[DFT (r2SCAN)] trimolybdenum silicide (Pm-3n, No. 223), Cr3Si-type crystal, [100] shear loading on (011), cell otherwise free to relax: strain normal to the shear plane at 1.4% shear strain = 0.0 %, strain normal to the shear plane at 3.5% shear strain = 0.0 %, strain normal to the shear plane at 7% shear strain = 0.2 %, strain normal to the shear plane at 10.5% shear strain = 0.4 %, strain normal to the shear plane at 14% shear strain = 0.7 %, strain normal to the shear plane at 17.5% shear strain = 1.1 %
[r2SCAN ΔSCF] 4H-SiC (P63mc), Sc on Si's site next to interstitial C, 4H polytype, charge -1, on the Si site with 4 C at 1.88 to 1.89 Å and the C site with 4 Si at 1.89 Å, atom: C with 1 C at 1.35 Å, 1 Si at 1.72 Å and 1 Sc at 2.10 Å, part of the defect (remark: such values missed their lab check; less sure, as charge may have moved towards the hole): ΔE_B(C 1s) relative to the perfect-crystal C site average = -0.38 eV, final-state contribution to the C 1s core-level shift relative to the average over C sites in the perfect crystal = -0.48 eV
[rev-vdW-DF2] the reaction SiI2OH* → SiI2* + OH* on Si-terminated hexagonal MoSi2(10-11) (remark: not checked against measurements; the surface itself rearranges): reaction energy E_rxn, non-interacting separate adsorbates = -0.31 eV
[hybrid DFT (HSE06)] wurtzite aluminum nitride (P63mc, No. 186), Ga substitutional on Al complexed with a Ti substitutional on Al, charge 0, spin 1/2, about C1 symmetry, nucleus: Al with 4 N at 1.88 to 1.90 Å, 3.03 Å from the atom with the most spin (remark: the isotropic part lacks core polarization): isotropic hyperfine parameter a for ²⁷Al = 20.2 MHz, ²⁷Al anisotropic hyperfine constant b (A∥ = a + 2b) = 0.87 MHz